Calculated properties

At the DFT (LDA) level, Na3OI (space group Pm-3m) (+2.4% biaxial strain in the (001) plane) shows an energy relative to the unstrained cell of 5.196 meV/atom and a mean in-plane stress, positive in tension of 1.708 GPa.

According to MACE-MPA-0 (machine-learned potential), ordered Sn0.25Si0.75O2 (space group P2/m, monoclinic) (under biaxial strain of +1.6% in the (001) plane, other dimensions fixed) has an energy relative to the unstrained cell of 8.575 meV/atom and a mean in-plane stress, positive in tension of 9.095 GPa.

According to DFT-r2SCAN, BaPbSn2O6 (space group Amm2, orthorhombic) (under biaxial strain of -0.5% in the (001) plane) has an energy relative to the unstrained cell of 0.692 meV/atom and a mean in-plane stress, positive in tension of -1.615 GPa.

According to SevenNet-0 (machine-learned potential), Hf2TaNi2Si3 (space group Cm, monoclinic) (under biaxial strain of -1.6% in the (001) plane) has an energy relative to the unstrained cell of 5.932 meV/atom and a mean in-plane stress, positive in tension of -4.026 GPa.

According to DFT-PBEsol, lithium zinc nitride (LiZnN) (space group F-43m, cubic) (under biaxial strain of +0.8% in the (110) plane) has an energy relative to the unstrained cell of 0.910 meV/atom and a mean in-plane stress, positive in tension of 2.130 GPa.

At the GFN1-xTB (tight binding) level, In3GaN3As (space group P3m1, trigonal) (under biaxial strain of -1% in the (11-20) plane) shows an energy relative to the unstrained cell of 1.377 meV/atom and a mean in-plane stress, positive in tension of -1.234 GPa.

At the PET-OMat-S (machine-learned potential) level, Pd6AlBBi (space group P-6, hexagonal) (-1.2% uniaxial strain parallel to [0001]) shows an energy relative to the unstrained cell of 0.487 meV/atom and a uniaxial stress, positive in tension of -0.868 GPa.

According to MACE-MPA-0 (machine-learned potential), BaPbTi2O6 (space group Amm2) (-0.8% uniaxial strain along [001]) has an energy relative to the unstrained cell of 0.322 meV/atom and a uniaxial stress, positive in tension of -0.975 GPa.